Calculated properties

## hP12-WB2 (P63/mmc), Cl substituting for B (site 2 of 3), 1 in 32
DFT-PBE results
energy of substitution: 8.69 eV

## trigonal TiSi2TaC4 (P3m1), Pb_Ti defect, 1 out of 4
DFT-PBEsol results
remark: doubtful: it includes the strain energy of another functional's geometry
energy of substitution: 4.78 eV

## hexagonal TaWO4 (P-6m2), Sb_Ta defect, 1 out of 4
DFT-r2SCAN results
remark: doubtful: it includes the strain energy of another functional's geometry
energy of substitution: 6.80 eV

## Cu2GaAlO4 (P-3m1), Ge substituting for Al, under -1.2% of biaxial strain in the (0001) plane, 1 in 4
DFT-PBEsol results
energy of substitution: 5.38 eV

## cubic Mg3CuO4 (Pm-3m), Fe_Mg defect, 1 out of 12
DFT-r2SCAN results
energy of substitution: 3.33 eV

## TiSTe, Cl substituting for Te in a sheet, 1 in 12
PET-MAD-S 1.6 (machine-learned potential) results
energy of substitution: -1.61 eV

## chalcopyrite lithium indium ditelluride, Sn_In defect, 1 out of 8
DFT-r2SCAN results
energy of substitution: 1.33 eV

## cubic TiNbCo4 (F-43m), Mo_Nb defect, 1 out of 4
revPBE results
remark: doubtful: it includes the strain energy of another functional's geometry
energy of substitution: 0.76 eV